Calculated properties

ZnGaON in Pca2_1
functional: r2SCAN
elastic constant (C44): 59.0 GPa
elastic constant (C55): 68.6 GPa
elastic constant (C66): 65.6 GPa

La2RuIn3 in P63/mmc
functional: r2SCAN
mean Bader basin volume (La): 24.0 Å³
mean Bader basin volume (Ru): 25.1 Å³
mean Bader basin volume (In): 24.5 Å³

TiMnCu4In2 in P4/mmm
functional: r2SCAN
nearest neighbours (Cu–In): 2.68 Å
nearest neighbours (Mn–Cu): 2.68 Å
nearest neighbours (Ti–Cu): 2.68 Å

NaPbF3 in R3c
functional: r2SCAN
nearest neighbours (Na–F): 2.24 Å
nearest neighbours (Pb–F): 2.37 Å

NaLiSb2S4 in C2
functional: HSE06
calculated least direct gap: 1.34 eV
calculated band gap with spin-orbit coupling: 1.23 eV
calculated least direct gap with spin-orbit coupling: 1.23 eV

La2Cu5Au5 in Pmmm
functional: r2SCAN
absorption of a small sphere in water (400 to 700 nm): 24 μm²/μm³
absorption of a small sphere in water (700 to 1350 nm): 5.5 μm²/μm³

AgNiNpO6 in P-31c
functional: r2SCAN+U
net moment: 0.01 μB/atom

HfCrZn11 in C2/m
functional: r2SCAN
energy of formation: -0.07 eV/atom

SrMg2Si in P4/nmm
functional: r2SCAN
resistivity times mean free path along worst axis: 562 ×10⁻¹⁶ Ω m²

MoNi14Ga in P4/mmm
functional: r2SCAN
plasma frequency: 2.88 eV
rms Fermi velocity: 1.85 ×10⁵ m/s
resistivity times mean free path: 14.4 ×10⁻¹⁶ Ω m²
lowest plasma frequency: 2.26 eV
highest plasma frequency: 3.15 eV
resistivity times mean free path along best axis: 12.9 ×10⁻¹⁶ Ω m²

C9H11BO4 in P-1
functional: r2SCAN+rVV10 shifted to the HSE06 gap
refractive index at long wavelengths: 1.74
electronic permittivity: 3.03
refractive index at 589 nm: 1.78
birefringence at long wavelengths: 0.357
birefringence at 589 nm: 0.404
Abbe number: 24

ScRuGa2 in P21/m
functional: r2SCAN
electrons per atom (filled shells, Ga 4p): 2.3
band centre from the Fermi level (filled shells, Ga 4p): -3.28 eV